Computed values

Compound & Space group & System & Method & Defect formation enthalpy ΔH$_f$ [eV] \\
\hline
CaB$_2$NbO$_6$ & R$\bar{3}$ & neutral B self-interstitial, 40-atom host supercell, chemical potentials taken from the elemental phases & GGA-PBEsol & 1.4 \\